We ran r2SCAN+rVV10 on monoclinic SnSc5Te5 (space group C2/m) and found that its imaginary part of the dielectric constant due to interband transitions at 0.5 eV is 5.6, its imaginary part of the dielectric constant due to interband transitions at 0.75 eV is 5.4, its imaginary part of the dielectric constant due to interband transitions at 1 eV is 6.9, its imaginary part of the dielectric constant due to interband transitions at 1.25 eV is 10, its imaginary part of the dielectric constant due to interband transitions at 1.5 eV is 10 and its imaginary part of the dielectric constant due to interband transitions at 2 eV is 10.